## Ge3Si (space group P6_3mc), (10-10) surface, 13.6 Å film, hydrogen-capped
HSE06@PBE results
EA: 3.4 eV